Within DFT-PBE, Ge5C [P-62m] is found to have a calculated density of 5.393 g/cm3, a nearest-neighbor distance averaged over all atoms of 2.117 Å, an a of 6.594 Å, a unit cell dimension c of 6.136 Å and an avg. NN distance at the C site (4 neighbors) of 1.946 Å.
CrSi (chromium silicide) [P6_3/mmc] (FM ordering) was studied in hybrid DFT (HSE06), where its maximum local spin moment equals 2.555 μ_B.
Within LAK, the Ta-Pt-Ag-Al compound Ta12Pt2AgAl [P2/m] is found to have a mean atomic volume of 18 Å³/atom.
Within DFT-PBE, the Y-Cu-In compound YCu2In [Fm-3m] (at the lattice parameters of ScCu2In) is found to have a calculated E_gap of 0.0 eV.
Within PET-MAD-S 1.6 (machine-learned potential), K3BiSbCl9 [P3m1] (remark: without LO-TO splitting) is found to have an ω_max(Γ) of 311 cm⁻¹.
CdGaS2Cl [P2/m] was studied in DFT-PBE, where its CBM effective mass equals 0.22 m₀.
Within DFT (r2SCAN), Ti4PtNi3Si4 (titanium platinum nickel silicide) [Pm] (+2.4% equibiaxial strain in (001)) is found to have a mean atomic volume of 14 Å³/atom.
SrCo2Ti2O8 (strontium cobalt titanium oxide) [R-3] was studied in PBE+U, where its a equals 4.928 Å and its unit cell dimension c equals 23.05 Å.
Within DFT-PBE, La2Si2O7 [Fd-3m] is found to have a formation energy per atom of -2.8 eV/atom.
A freestanding sheet of WMoSe4 (tungsten molybdenum selenide) (+2.4% in-plane biaxial strain) was studied in HSE06@PBE (remark: doubtful: the step to a band edge, which was taken from another method's bands, may not hold here), where its calculated min. direct gap equals 1.884 eV.
A freestanding sheet of SnSe2 (tin selenide) (+1.2% in-plane biaxial strain) was studied in revPBE, where its softest optical mode frequency at q = 0 (negative if unstable) equals 102.8 cm⁻¹.
Within PET-MAD-S 1.6 (machine-learned potential), AlB2-type ZrB2 [P6/mmm] is found to have a softest optical mode frequency at q = 0 (negative if unstable) of 422.1 cm⁻¹.
Within Stillinger-Weber (force field), Cd3HgSTe3 [Pm] (remark: without LO-TO splitting) is found to have an ω_max(Γ) of 325 cm⁻¹.
A freestanding sheet of Sn3PtS8 (tin platinum sulfide) was studied in DFT-PBE, where its CBM depth below vacuum equals 4.9 eV.
ZrTi3Si8 (zirconium titanium silicide) [Amm2] (uniaxial strain ∥ [100]: +1.5%, transverse dimensions constant) was studied in DFT (r2SCAN) (remark: doubtful: the average over energy may be far from the value at the Fermi level itself, and can even change the other way), where its mean density of states in a window of roughly ±0.4 eV centred on E_F equals 0.266 states/eV per atom.
Within PBE+D3(BJ), rock-salt LaP [Fm-3m] (-3% equibiaxial strain in (001)) (remark: doubtful) is found to have a mean density of states in a window of roughly ±0.2 eV centred on E_F of 0.127 states/eV per atom.
BN [F-43m] (-1.5% equibiaxial strain in (111)) was studied in GFN1-xTB (tight binding), where its strain-induced change in total energy equals 8.993 meV per atom and its avg. in-plane stress (+ = tension) equals -16.82 GPa.
PdVGeSi [Pm] was studied in PET-OMat-S (machine-learned potential), where its formation energy per atom equals -0.3 eV/atom.
Ta2Se5 (tantalum selenide) [Cmmm] was studied in MACE-MPA-0 (machine-learned potential), where its mean atomic volume equals 28 Å³/atom.
Within hybrid DFT (HSE06), Cd3Hg3SSe5 [P3m1] is found to have a calculated E_gap of 0.6 eV.
C15 CaPt2 was studied in PW91, where its mean density of states in a window of roughly ±0.2 eV centred on E_F equals 0.701 states/eV per atom.
Within DFT-PBEsol, In2GaPAs2 [Cm] (remark: without LO-TO splitting) is found to have an ω_max(Γ) of 340 cm⁻¹.
Within DFT-PBEsol, a freestanding sheet of SnSe (tin selenide) (at the lattice parameters of GeSe) is found to have a calculated min. direct gap of 1.187 eV.
Within DFT-PBEsol, MgSc2C2 (magnesium scandium carbide) [P-6m2] is found to have a mean atomic volume of 15 Å³/atom.
Within DFT-PBEsol, AgInSn [Imm2] is found to have a mean density of states in a window of roughly ±0.2 eV centred on E_F of 0.394 states/eV per atom, a mean magnitude of the group velocity on the Fermi surface of 10.98 10⁵ m/s, a direction-averaged Drude plasma frequency of 8.508 eV and a directionally averaged resistivity–mean free path product of 9.036 10⁻¹⁶ Ω m².
Within DFT (r2SCAN), Ga2AlSb3 (gallium aluminum antimonide) [C222_1] is found to have a shear modulus (VRH average) of 33.88 GPa, a polycrystalline Young's modulus (Hill) of 84.12 GPa, a Voigt-Reuss-Hill Poisson ratio ν_VRH of 0.241, a Vickers hardness (empirical model) of 5.116 GPa and a longitudinal wave velocity of the polycrystalline aggregate of 4.430 km/s.
Within rVV10, CuInGaO4 (copper indium gallium oxide) [R3m] (remark: doubtful: it includes the strain energy of another functional's geometry) is found to have a formation energy per atom of -1.5 eV/atom.
defect chalcopyrite ZnIn2Se4 (+2% equibiaxial strain in (001)) was studied in PBE+D4, where its strain-induced change in total energy equals 3.309 meV per atom and its avg. in-plane stress (+ = tension) equals 0.937 GPa.
Within EAM (force field), Ti2CoCu [P4/mmm] is found to have a softest optical mode frequency at q = 0 (negative if unstable) of 170.3 cm⁻¹.
La3TiAl2O9 [P4/mmm] (+1% uniaxial strain along [110]) was studied in PET-OMat-S (machine-learned potential), where its strain-induced change in total energy equals 0.968 meV per atom and its σ (uniaxial, tension positive) equals 2.675 GPa.
Within DFT-PBE, BaHfO2S [P4mm] is found to have a mean atomic volume of 20 Å³/atom.
In4ScAlN6 (indium scandium aluminum nitride) [P3m1] (at 15 gigapascals) was studied in DFT-PBEsol, where its a equals 3.358 Å, its unit cell dimension c equals 16.26 Å, its calculated density equals 6.435 g/cm3, its nearest-neighbor distance averaged over all atoms equals 2.014 Å, its minimum first-shell coordination distance d_min of In equals 2.071 Å and its d_max from In to its first coordination shell equals 2.126 Å.